First-principles data

CF3COOH adsorbed on the clean W(110) surface, intact molecule, surface coverage 0.88 nm^-2
functional: r²SCAN+rVV10
net Bader charge on the adsorbate: -1.18 e
work function change on adsorption: -0.08 eV

reaction Ti(N(CH3)2)2(NH2)* → Ti(N(CH3)2)2* + NH2* on N/Ti-terminated TiN(100)
functional: RPBE//rev-vdW-DF2
remark: this method puts whole depositions too far uphill
reaction energy (each species adsorbed separately): 0.87 eV

the reaction Co(tmeda)Cl2* + AlI2* → Co(tmeda)Cl* + AlClI2* on Al/Co-terminated CoAl(110), tmeda: tetramethylethylenediamine
functional: harmonic transition-state theory on optB88-vdW//rev-vdW-DF2
remark: the same calculation in rev-vdW-DF2 missed its lab check on barriers; a bond is so stretched that an adsorbate may be little more than its pieces; the barrier may be far too high, as the path may not begin at the reactant's lowest pose; further bonds break past the saddle
log10 of the forward rate constant in s⁻¹ (200 °C, per site at unit coverages): 3.3
log10 of the forward rate constant in s⁻¹ (300 °C, per site at unit coverages): 4.9
log10 of the forward rate constant in s⁻¹ (400 °C, per site at unit coverages): 6.0

LaF3(0001) surface, reaction La(HCOO)* + F* + HCOOH(g) → La(HCOO)2* + HF(g) at a top La atom (originally bonded to 9 F), 1.33 nm² supercell
functional: rev-vdW-DF2//r²SCAN+rVV10
remark: not checked against measurements
reaction energy of the ligand's uptake: -0.14 eV

clean Ge(100)-p(2×2) with buckled dimers, reaction PCl3 → PCl2* + Cl*, 1.28 nm² supercell, gas pressure 10 Pa
functional: transition-state theory on optB88-vdW//r²SCAN+rVV10
remark: r2SCAN+rVV10 missed its lab check on sticking probabilities; a by-product's leaving isn't counted; a lower path may exist; the product can fall back, so it assumes a further step that takes 1 s
log10 of the net rate per site in s⁻¹, ignoring competing reactions (150 °C): 4.3
log10 of the net rate per site in s⁻¹, ignoring competing reactions (250 °C): 4.3
log10 of the net rate per site in s⁻¹, ignoring competing reactions (350 °C): 3.7
log10 of the net rate per site in s⁻¹, ignoring competing reactions (450 °C): 1.8

substitutional fluorine impurity (F_O) in amorphous In-Ga-Zn-O of composition In:Ga:Zn = 3:2:1, O site originally coordinated by Ga (1.97 Å) and three In (2.12, 2.19 and 2.22 Å)
functional: DD-PBE0
remark: a learned potential made the glass; not checked against measurements; one site in one model
transition level below conduction band (+1/-1): -1.06 eV

nitrogen vacancy near the interface of (0001)-oriented GaN with Al2O3, GaN (0001) Ga-face against Al2O3, interface 1, 4.1 Å into GaN, site bonded to 4 Ga
functional: TASK
remark: one site in one model; shallow levels aren't counted
stable charge with the Fermi level at the VBM of GaN: 1 e
stable charge with the Fermi level at the CBM of GaN: -1 e

gaseous SnCl3(OEt), name: trichloro(ethoxo)tin
functional: PBE0-D3(BJ)//ωB97X-D3(BJ)
remark: not checked against measurements; the ion is at best metastable
adiabatic ionization energy: 9.65 eV

amorphous In-Ga-Zn-O (In:Ga:Zn = 2:1:1), O atom (bonded to 1 In, 1 Ga and 1 Zn; 2.94 Å from the defect) at an O vacancy (charge 0; the missing O was bonded to 2 In and 2 Zn; nearest metals Zn at 1.6 Å, In at 1.9 Å, In at 2.2 Å, Zn at 2.4 Å and In at 3.5 Å)
functional: LAK on r²SCAN geometries
remark: such values missed their lab check; a learned potential made the glass
quadrupole coupling C_Q of ¹⁷O: 4.44 MHz

amorphous oxide of In and Zn in the atomic ratio 1:5, Zn atom (bonded to 4 O; 3.71 Å from the defect) at an O vacancy (charge 0; the missing O was bonded to 4 Zn; nearest metals Zn at 1.7 Å, Zn at 1.9 Å, Zn at 2.1 Å, Zn at 2.8 Å and Zn at 2.9 Å)
functional: HSE06 on r²SCAN geometries
remark: such values missed their lab check; a learned potential made the glass; it may ionize in a larger cell; the sign means little, as η is near 1
quadrupole coupling C_Q of ⁶⁷Zn: -11.2 MHz

α-Al2O3 (space group R-3c), Cl on O's site next to interstitial H, in its lowest form at each charge
functional: DD-r²SCAN
remark: not checked against measurements
lowest principal value of the elastic dipole (positive if it expands the crystal) (charge +2, Fermi level at the valence band top): 15.6 eV
middle principal value of the elastic dipole (positive if it expands the crystal) (charge +2, Fermi level at the valence band top): 21.1 eV
highest principal value of the elastic dipole (positive if it expands the crystal) (charge +2, Fermi level at the valence band top): 45.9 eV

tetragonal (P42/nmc) HfO2 doped with 6.25 at.% Si (cation basis), polar-phase (001) in-plane lattice, ε∥ = +1%, this phase in its lowest-energy epitaxial orientation, single quasirandom Hf30Si2O64 supercell
functional: r²SCAN+rVV10
remark: the tetragonal cell is distorted, and is tetragonal only on average
density: 9.974 g/cm³
effective polar phonon frequency: 276 cm-1

ionizing collision of an electron with a free GeF2(NH2)2 molecule producing GeF(NH2)2 + F⁺ + 2e
functional: CCSD(T)//ωB97X-D3(BJ)
remark: not checked against measurements
thermochemical threshold energy at 0 K: 23.02 eV

bare NiSi (010) substrate (Pnma axes, b < a, c), surface Ni atom (bonded to 5 Si, and to Ga of the adsorbate; 0.1 Å above the adsorbate-free surface's top heavy atom) beside reacted GaMe3 (split into CH3Ga (on Ni and Si) and 2 × CH3 (on Si)), adsorption density 0.89 nm⁻²
functional: r²SCAN ΔSCF on r²SCAN+rVV10 geometries
remark: its lab check passed, but had no case like this; the thin slab distorts; the surface is metastable, as it has a lower form; other products may be lower
core-level Ni 2p3/2 binding-energy shift (relative to the substrate's own line): -0.66 eV
initial-state part of the Ni 2p3/2 shift (relative to the substrate's own line): -0.59 eV
final-state (screening) part of the Ni 2p3/2 shift (relative to the substrate's own line): -0.07 eV

tetragonal KNbO3(001) thin film (space group P4mm) with aluminum (001) top and bottom electrodes shorted together, 17 cation planes thick, ending in KO, fcc Al strained to fit the film, abrupt single-domain model, planes counted from the interface that the polarization points away from
functional: r²SCAN+rVV10
remark: not checked against measurements; an electrode reconstructed
mean cation Bader charge in cation plane 1: 0.78 e
mean cation Bader charge in cation plane 2: 2.85 e
mean cation Bader charge in cation plane 3: 0.83 e
mean cation Bader charge in cation plane 4: 2.86 e
mean cation Bader charge in cation plane 5: 0.83 e
mean cation Bader charge in cation plane 6: 2.86 e

intermediate of the gas-phase oxidative addition Rh(acac) + SiH2Cl2 → Rh(SiH2Cl)(acac)Cl, triplet, with both the old and the new bonds, off the path; acac: acetylacetonate
functional: PW6B95-D3(BJ)//ωB97X-D3(BJ)
remark: not checked against measurements; a ground state's spin is unsure
enthalpy at 298 K relative to the separated reactants: -120.3 kJ/mol

amorphous SiO2 surface with 4.1 OH groups per nm², loss peak (mostly the O-H stretch of OH bonded to Si) in the infrared difference spectrum (after less before, reacting groups only, field normal to the surface, 20 cm-1 line width) of the step O-H* + O-MoCl4* → (O)2MoCl3* + HCl (earlier: MoCl5 binds at O-H and loses Cl as HCl), 1.5 nm² surface cell
functional: r²SCAN+rVV10
remark: such values missed their lab check in r2SCAN+rVV10; one small patch, and a learned potential made the glass; the product may have lower forms
harmonic wavenumber: 3807 cm-1

Mo(cyclo[C(CHCH3)CHCHCHCHCH])(PhEt) adsorbed on Mo(111), PhEt: ethylbenzene
functional: RPBE//rev-vdW-DF2
remark: the same calculation in rev-vdW-DF2 missed its lab check
formation energy (against Mo(s), CH4(g) and H2(g)): 16.72 eV

adsorbed PF3 on Al/Rh-terminated RhAl(110)
functional: rev-vdW-DF2
zero-point energy change on adsorption: 0.05 eV
net Bader charge on the adsorbate: -0.03 e
work function change on adsorption (one adsorbate per 1.01 nm²): 0.13 eV
highest harmonic wavenumber of the adsorbate: 813 cm-1

amorphous HfO2 with a surface OH density of 6.7 nm⁻², Cl atom (no bond to the surface; accepting 4 H bonds from O) of reacted Si2Cl6 (split into Cl5Si2 (on O) and Cl (with no bond to the surface)), adsorption density 0.84 nm⁻²
functional: PBEsol ΔSCF on r²SCAN+rVV10 geometries
remark: its lab check passed, but had no case like this; one small patch, and a learned potential made the glass; other products may be lower
core-level Cl 2p3/2 binding energy (from the vacuum level of the adsorbate-free surface, calibrated to one measured line): 202.10 eV

ZrO2 on SiO2 (both amorphous), model's 13 O atoms bonded to one Si and one Zr in the amorphous SiO2 in a stack
functional: PBEsol on HSE06 geometries
remark: atoms' shifts narrowly missed their lab check; one small model of the interface; includes this model's interface dipole
mean initial-state O 1s binding-energy shift (relative to the mean line inside the amorphous ZrO2): -0.42 eV
lowest initial-state O 1s binding-energy shift (relative to the mean line inside the amorphous ZrO2): -0.67 eV
highest initial-state O 1s binding-energy shift (relative to the mean line inside the amorphous ZrO2): 0.04 eV

SiH2Cl2_ad → SiHCl2_ad + H_ad on δ-Ni2Si (100) (Ni-terminated, axes b < a < c)
functional: rev-vdW-DF2
remark: this method missed its lab check; it probably has a faster way to split
activation barrier from the adsorbed reactant: 0.05 eV
energy of the transition state relative to the gas-phase reactant: -1.79 eV

amorphous oxide of In and Zn in the atomic ratio 1:1, O atom (neighbours Zn at 1.97 Å (which has 3 O), In at 2.24 Å (5 O), In at 2.28 Å (6 O), In at 2.31 Å (5 O); 2.75 Å from the defect) at an O vacancy holding one H (charge +1; as H on metal; the missing O was bonded to 2 In and 1 Zn; nearest metals Zn at 1.9 Å, In at 1.9 Å, In at 2.1 Å, Zn at 3.4 Å and Zn at 3.5 Å)
functional: r²SCAN
remark: not checked against measurements; a learned potential made the glass; without the cell's charged background, about 0.2 eV higher per unit of positive charge; with the core hole its sign may differ
initial-state O 1s binding-energy shift (relative to its element's mean in the defect-free film): 0.42 eV
initial-state O 1s binding-energy shift (relative to the same atom without the defect): 0.40 eV

OH–OH bond cleavage in gas-phase H2O2, parent molecule: hydrogen peroxide
functional: ωB97M-V//ωB97X-D3(BJ)
remark: not checked against measurements
bond dissociation energy at 0 K: 2.07 eV

the reaction HCHO* → HCO* + H* on Sc/Si-terminated ScSi(010) (axes c < a < b)
functional: RPBE//rev-vdW-DF2
activation barrier from the adsorbed reactant: 1.06 eV
energy of the transition state relative to the gas-phase reactant: -0.56 eV

noncentrosymmetric orthorhombic Pca2₁ polymorph of Hf0.5Zr0.5O2, (011) film, in-plane biaxial strain +3%, a single quasi-random Hf16Zr16O64 configuration
functional: LDA
remark: not checked against measurements
mean static permittivity (at fixed strain): 26.2
static permittivity normal to the film (at fixed strain): 26.5
mean optical permittivity: 5.32
static permittivity along the long axis a (at fixed strain): 22.6
static permittivity along b (at fixed strain): 28.0
static permittivity along the polar axis c (at fixed strain): 28.1

the B20 CoSi(001) / 7.8 Cl atoms per nm² / B20 CoSi(001) junction, listed from the bottom up, close-packed rows parallel
functional: r²SCAN + Landauer transport
remark: this method missed its lab check on sharp joins of pure metals; an idealized interface; sensitive to the cell, as the crystal has few channels
specific resistance: 333 fΩ m²
mean electron reflection probability: 95.6 %
Landauer conductance per area: 0.002872 ×10¹⁵ S/m²

Si(100)-(2×1), with one H on each dimer atom, reaction Si-H* + SiMe3Cl → Si-Cl* + SiHMe3 (ligand's swap with surface hydrogen), 1.18 nm² cell
functional: r²SCAN+rVV10
remark: not checked against measurements
adsorption energy before reaction (negative if bound): -0.29 eV
reaction energy (from the separated reactants to the separated products): 0.23 eV
reaction energy (from the separated reactants to the adsorbed products, before desorption): -0.04 eV
desorption energy of the gaseous product: 0.27 eV

an isolated pair of neutral He and Pb atoms, lowest electronic state found, relative to the separate atoms
functional: scalar-relativistic CCSD(T)
remark: not checked against measurements
interaction energy (0.35 Å apart): 764.1 eV
interaction energy (0.4 Å apart): 542.1 eV
interaction energy (0.45 Å apart): 393.1 eV
interaction energy (0.5 Å apart): 291.1 eV

Ta at the coincidence-lattice interface of Ru(0001) on Ti(0001), interfacial solute density of one atom per 1.01 nm², 16:13 surface cells in coincidence at 13.9°, titanium layer strained by 2.2% and 2.2%
functional: PBEsol
remark: the same calculation in r2SCAN missed its lab check; an idealized interface, with no sites tried inside the Ti; the conductor would break within itself first
Rice-Wang change in the work of separation per solute atom (negative if embrittling) (solute on the Ti fracture surface): 3.04 eV

OH on acac-precovered Rh(111) (1.9 acac/nm²), 1.57 nm² cell, acac: acetylacetonate
functional: optB88-vdW//rev-vdW-DF2
remark: the same calculation in rev-vdW-DF2 missed its lab check on clean surfaces
formation energy (against H2O(g) and H2(g)): -0.21 eV

bare Cu2O(111), ordered monolayer of the thiol C12H10S (R-SH → RS* + H*, R = biphenyl-4-yl, H* on a surface anion), 4.84 molecules per nm², 3 per cell
functional: r²SCAN+rVV10 on rev-vdW-DF2 geometries
remark: not checked against measurements; a non-stoichiometric surface may be more stable; the molecules pull a cation off the surface, and may etch it
reaction energy per molecule (from the uncoated surface and the gas, negative if favourable): -2.34 eV